Computed values

DFT-PBEsol gives the ordered K0.2Na0.8I(100) surface (Immm) (4.6 Å thin film) a conduction band minimum below the vacuum level of 2.2 eV.